Q: What does B2GP-PLYP-D3(BJ)//ωB97X-D3(BJ) give for the gas-phase bond fission of MoO2S yielding MoO2 + S (remark: not checked against measurements)?
A: The bond dissociation energy at 0 K is 4.48 eV.

Q: What does rev-vdW-DF2//r2SCAN+rVV10 give for the removal of one surface atom as NiBr2(g) on initially bare NiSi(010), in the setting Pnma, whose b is the shortest axis, after adsorbing 10.6 Br per nm² (1.13 nm² cell) (remark: not checked against measurements; a rebuilt layer, which a real surface needn't reach; an upper bound; the starting surface has a lower form)?
A: The ΔE_removal at the most favorable site found, with any ligands drawn from the surface is 3.99 eV.

Task: estimate the DFT-r2SCAN result for a freestanding 3-nm-thick (101)-oriented thin film of CuAl2 [I4/mcm, no. 140] (48 atomic layers, both faces Al-terminated and cut 0.34 Å above the next Cu layer, 300 K, current along [1-1-1], by projection on atomic spheres).
Answer: proportion of conductance from surface states in the ballistic limit (weight within 5 Å of the surface exceeding 75%) 0.0 %

Task: estimate the PBEsol + a Boltzmann size-effect model result for Au3Cd [Pm-3m, no. 221] (averaged over orientations, single crystal with fully diffuse surfaces) (remark: not checked against measurements; its bulk resistivity comes from a calculation that missed its lab check).
Answer: resistivity of a 5 nm wide square wire at 295 K 23.0 μΩ cm, resistivity of a 10 nm wide square wire at 295 K 14.3 μΩ cm, resistivity of a 20 nm wide square wire at 295 K 9.83 μΩ cm and resistivity of a 50 nm wide square wire at 295 K 7.19 μΩ cm